DFT results

At the DFT-r2SCAN level, GdSiO3 (space group P21/c) shows a maximum magnetic moment on an individual atom of 6.85 μB, a volume magnetization μ0M of 0.00 T and an energy change from FM to the most stable non-FM ordering of -1 meV per magnetic atom.

According to r²SCAN+rVV10, Mg2Ca6As2Te5 (space group R-3m) has an average volume per atom of 28.9 Å3/atom.

At the DFT-r2SCAN level, a (0 0 1)-oriented GaBeB3O7 surface (space group P21/m) shows a surface energy σ of 1.13 J m-2.

At the DFT-r2SCAN level, Al2MgTe4 (space group P-3m1) shows a computed minimum direct band gap of 1.17 eV.

At the DFT-r2SCAN level, Cu3Al4PS6 (space group R3) shows a formation energy of -0.95 eV/atom.

At the DFT-r2SCAN level, a (1 1 0)-oriented Y2Ba3Si3O12 surface (space group Ia-3d) shows an ionization energy of 4.96 eV.

According to DFT-r2SCAN, a neutral V_O center in barium aluminum tantalate (Ba2AlTaO6) (space group Fm-3m) has a net magnetic moment of the vacancy supercell relative to the pristine supercell of 0.00 μB.

According to r²SCAN+U, Ba4Mn3Ga(P2O7)4 (space group P1) has an average volume per atom of 13.4 Å3/atom.

At the DFT-r2SCAN level, HfCa4O4 (space group P4/nmm) shows a mass density of 5.00 g cm⁻³, a formation energy ΔEcp relative to the most competing phases of 66 meV/atom, an E_coh per atom of 5.69 eV/atom and a density of states at the Fermi level of 0.18 per eV per atom.

At the DFT-r2SCAN level, FeCo4La2Sr3O15 (space group R3m) shows a mass density of 6.43 g cm⁻³, a formation energy ΔEcp relative to the most competing phases of 40 meV/atom, an E_coh per atom of 5.44 eV/atom and a density of states at the Fermi level of 0.07 per eV per atom.

At the DFT-r2SCAN level, GaPt4Ir2Th2 (space group C2/m) shows a magnetic moment of 0.00 μB/atom.

At the DFT-r2SCAN level, Ta7C6Bi2 (space group P-3m1) shows a formation energy of -0.52 eV/atom.

At the DFT (LDA) level, NiLa2P (space group Cmcm) shows a bulk modulus B0 of 61 GPa.

According to the study of doping limits (r²SCAN+rVV10, against HSE06's band edges), NbSCl (space group P63mc) has a p-type dopability limit above the valence band edge of -0.44 eV and an EC − EF at the n-type doping limit of 0.56 eV.

According to DFT-r2SCAN, iron monosilicide (FeSi) (space group C2/m) has a maximum magnetic moment on an individual atom of 1.86 μB, a volume magnetization μ0M of 0.70 T, a magnitude of the spin polarisation of the Fermi-level density of states of 15 % and an energy change from FM to the most stable non-FM ordering of 13 meV per magnetic atom. As measured, FeSi (phase not stated) has a saturation moment per atom of 0.1 μB (5 K, disordered alloy, per Fe atom, magnetisation measurements).

At the r²SCAN+rVV10 level, BeAl2SiO6 (space group C2) shows a bulk modulus B0 of 218 GPa.